Simulation summary

Q: What does RPBE//rev-vdW-DF2 give for the surface step NH_ads → H_ads + N_ads on D0_23-ZrAl3(110) (Al-terminated)?
A: The energy barrier for the surface reaction from the adsorbed initial state is 1.46 eV.